Simulation summary

Compound & Space group & System & Theory & V/N [Å3/atom] \\
\hline
Co$_2$ZrSi$_2$ & No. 139 & (100) in-plane biaxial strain of +3% & MACE-MPA-0 (machine-learned potential) & 14 \\
Ga$_5$Au$_2$SnSb & No. 44 & - & r2SCAN & 22 \\
ordered Ga$_{0.625}$Al$_{0.375}$Te$_{0.125}$Se$_{0.875}$ & No. 156 & - & rev-vdW-DF2 & 26 \\
IrFe5 & C2/m & - & r2SCAN & 11 \\